Calculated properties

BaO3 in Aea2, (010) surface, outermost layer O, subsurface BaO by DFT-r2SCAN -> surface energy γ 0.41 J/m²
TlAg2IrBr8 in P2/m by r2SCAN+rVV10 -> exfoliation energy 15.1 meV Å⁻², exfoliation energy 70 meV per atom, ionization potential (IP) of the isolated layer 5.86 eV, E_vac − E_CBM (monolayer) 5.32 eV
ZnGa2S4 in P-42m, Si-for-Ga substitution, under the most favorable growth conditions for the defect by r2SCAN with HSE06 band edges (remark: further charges may be stable) -> formation energy with the Fermi level at midgap 0.27 eV
SrAu2O4 in I41/a, La on Sr's site, in equilibrium with the phases into which the crystal would decompose by r2SCAN with HSE06 band edges (remark: further charges may be stable) -> formation energy with the Fermi level at midgap 0.28 eV
Y4CS2 in Cmmm, (201) surface, ending in Y over Y2CS2 by DFT-r2SCAN -> surface energy γ 0.79 J/m²
MgSc2S4 in Fd-3m, Li on Mg's site, in the growth that favours it most by r2SCAN with HSE06 band edges -> formation energy with the Fermi level at midgap 0.22 eV
HfZrO4 in P21, Ce-for-Zr substitution by DFT-HSE06 -> ZPL energy for hole capture by the -1 charge state 3.37 eV, Franck-Condon shift dFC for capture of a hole by a center of charge -1 1.00 eV, average phonon energy for hole capture in charge state -1 74 meV, lower bound to the Huang-Rhys S factor for hole capture at a centre in charge state -1 13.5, classical energy barrier for hole capture by multiphonon emission at charge -1 1.41 eV, peak emission energy Eem for hole capture at charge -1 (if radiative) 2.37 eV
baddeleyite-type HfO2, Ca-for-Hf substitution paired with a Sc-for-Hf substitution by DFT-HSE06 (remark: shallow levels aren't counted) -> lowest stable charge state -3 e
Ba3V1.5Nb0.5O8 in R-3m, random solid solution by DFT-HSE06 -> computed E_gap with SO coupling 5.43 eV, computed minimum direct energy gap 5.65 eV, computed bandgap bowing coefficient b 1.17 eV
K2NaAlP2 in Ibam, neutral vacancy on the Al sublattice, μ_Al at the Al-rich limit by r2SCAN+rVV10 -> E_form 4.71 eV
tetradymite-type Sb2Te2Se, F-for-Se substitution by DFT-HSE06 (remark: further charges may be stable) -> (1+/0) level relative to the valence band maximum 0.35 eV, (1+/0) level's depth below the conduction band minimum 0.00 eV
Fe3Si in Fm-3m, dilute P solute by DFT-r2SCAN (remark: it replaces Si; with a chemical potential of -0.62 eV for the replaced atom) -> solution energy relative to the elemental solute -0.34 eV
GaAs, S-for-As substitution paired with a Sn-for-Ga substitution by DFT-HSE06 -> metastable (2+/1+) level relative to the valence band maximum 0.91 eV, metastable (2+/1+) level's depth below the conduction band minimum 0.44 eV, metastable (1+/0) level relative to the valence band maximum 0.84 eV, metastable (1+/0) level's depth below the conduction band minimum 0.51 eV
BN, C migration by the interstitial mechanism, hexagonal, charge 0, unpaired electrons: 2 by CCSD(T) embedded in RPA+ (remark: this method missed its lab check) -> Em in the (0 0 1) plane 0.63 eV
tetragonal SrSnO3 in I4/mcm, neutral vacancy on the O sublattice, 8h position, fractional coordinates 0.2, 0.7, 0, under oxygen-rich conditions by DFT-r2SCAN (remark: Another defect let the crystal relax to a form that is 4 meV per atom lower, so the crystal is unstable at 0 K, and these numbers are for the undistorted form) -> ΔEf without atomic relaxation 4.84 eV, change in net magnetisation 0.0 μB
YScIr2 in P4/mmm, (001) surface, outermost layer a half layer of Y, subsurface Ir by DFT-r2SCAN -> outward relaxation of surface Y atoms relative to the slab center -0.28 Å